Simulation summary

a-InGaZnO4 (low density, 5.24 g/cc), 13 non-hydroxyl O atoms (those within 4 Å of the defect) at interstitial H (charge -1; as a hydroxyl; nearest metals In at 2.6 Å, In at 2.6 Å, Ga at 2.7 Å, Ga at 2.8 Å and In at 2.8 Å) / r2SCAN meta-GGA (remark: not checked against measurements; a learned potential made the glass; metals trap two of the electrons, and in HSE06 such forms are almost never as stable as charge +1; without the cell's charged background, about 0.2 eV higher per unit of positive charge) / mean O 1s ΔBE (initial state, same atoms, defective minus defect-free): -0.19 eV